DFT results

crystal & space group & case & method & remark & result \\
\hline
Zr2Mo3Ge4 & P21/c & (010) face, d_slab = 10.2 Å & r²SCAN & - & mean distance to the nearest neighbour 2.588 Å; distance between the film's outermost nuclei 8.824 Å; shortest distance between two atoms 2.428 Å \\
Ba3GeO & I4/mcm & - & PBEsol & - & volume 30.0 Å³/atom \\
ordered W0.5Mo2.5Al & P-4m2 & neutral W vacancy (V_W), periodic cell with 32 atoms & rVV10 & - & density of states within about 0.4 eV of the Fermi level 0.554 states/eV per atom \\
YAuSi & Pnma & - & WC & - & density of states within about 0.4 eV of the Fermi level 0.413 states/eV per atom \\
Co2ZrTi2Ge4 & C2/m & - & HSE06 & doubtful: it includes the strain energy of another functional's geometry & formation energy -0.45 eV/atom \\
Y2Sc3 & I4/mmm & - & PET-OMAD-S (machine-learned potential) & without LO-TO splitting & highest zone-center phonon 186 cm-1 \\
La6Co2Pd & P-31m & (11-20) surface, 13.9 Å film & HSE12s & - & calculated band gap 0.00 eV \\
K2SiAs2 & Ibam & Sn substitutional on Si (Sn_Si), sublattice concentration 1/10 & HSE06 & - & substitution energy 0.38 eV \\
Nb4AgSnC2 & P-6m2 & - & PET-MAD-S 1.6 (machine-learned potential) & - & volume 15.4 Å³/atom \\
BaHg2 & Imma & neutral Hg vacancy (V_Hg), supercell size: 24 atoms, chemical potential limit: Ba-rich & r²SCAN & - & formation energy 0.20 eV \\
Zr4C2SbS & P-6m2 & (11-20) face, d_slab = 8.5 Å & PET-OMat-S (machine-learned potential) & - & surface energy 1.81 J/m2 \\
ZrO2 & - & (110) film, about 7 Å thick, with Hf for the outermost Zr & WC & - & ionization potential 6.10 eV \\
Ba4CaAg & P4/mmm & - & WC & doubtful: it includes the strain energy of another functional's geometry & formation energy 0.04 eV/atom \\
double perovskite Sc2MnNiO6 & - & (010) face, d_slab = 8.0 Å & PBEsol+U & not the ground state & largest spin moment on one atom 2.996 μB \\
Pd2Au2AgCu2 & C2/m & (001) face, d_slab = 11.8 Å & HSEsol & - & work function 4.78 eV \\
ScFe4As2 & P42/mnm & (100) surface, 10.4 Å film & HSE06 & - & density of states within about 0.2 eV of the Fermi level 0.284 states/eV per atom; spin polarisation near the Fermi level -36.75 %; largest spin moment on one atom 3.009 μB \\